[hybrid DFT (HSE06)] 4H-silicon carbide [P6₃mc, no. 186], diffusion of interstitial Cl, path: the lowest for long-range travel within one plane, charge +1 (remark: not checked against measurements): lowest principal value of the saddle's elastic dipole less the ground state's orientation average (positive if it expands the crystal) = -20.8 eV, middle principal value of the saddle's elastic dipole less the ground state's orientation average (positive if it expands the crystal) = 4.1 eV, highest principal value of the saddle's elastic dipole less the ground state's orientation average (positive if it expands the crystal) = 25.6 eV
[hybrid DFT (HSE06)] AlN (aluminum nitride), diffusion of Al-site Si via Al vacancies, path: the lowest for long-range travel within one plane, charge -2 (remark: a rival form or path lies close; not checked against measurements): lowest principal value of the saddle's elastic dipole less the ground state's orientation average (positive if it expands the crystal) = -14.5 eV, middle principal value of the saddle's elastic dipole less the ground state's orientation average (positive if it expands the crystal) = -7.7 eV, highest principal value of the saddle's elastic dipole less the ground state's orientation average (positive if it expands the crystal) = 3.8 eV
[DFT-PBEsol] rock-salt TiN [Fm-3m], P migration by the vacancy mechanism, path: the lowest for long-range travel, on N's site, paired with a vacancy of N (remark: a rival form or path lies close; not checked against measurements): lowest principal value of the saddle's elastic dipole less the ground state's orientation average (positive if it expands the crystal) = 4.5 eV, middle principal value of the saddle's elastic dipole less the ground state's orientation average (positive if it expands the crystal) = 8.9 eV, highest principal value of the saddle's elastic dipole less the ground state's orientation average (positive if it expands the crystal) = 22.6 eV
[DFT (r2SCAN)] monoclinic hafnia [P2₁/c, no. 14], diffusion of interstitial As, path: the lowest for long-range travel within one plane, charge -1 (remark: not checked against measurements): lowest principal value of the saddle's elastic dipole less the ground state's orientation average (positive if it expands the crystal) = 3.4 eV, middle principal value of the saddle's elastic dipole less the ground state's orientation average (positive if it expands the crystal) = 14.8 eV, highest principal value of the saddle's elastic dipole less the ground state's orientation average (positive if it expands the crystal) = 32.7 eV
[DFT (r2SCAN)] α-Al2O3 [R-3c], K migration by the interstitial mechanism, path: the lowest for long-range travel within one plane, charge +1 (remark: a rival form or path lies close; not checked against measurements): lowest principal value of the saddle's elastic dipole less the ground state's orientation average (positive if it expands the crystal) = -13.8 eV, middle principal value of the saddle's elastic dipole less the ground state's orientation average (positive if it expands the crystal) = -5.3 eV, highest principal value of the saddle's elastic dipole less the ground state's orientation average (positive if it expands the crystal) = 12.1 eV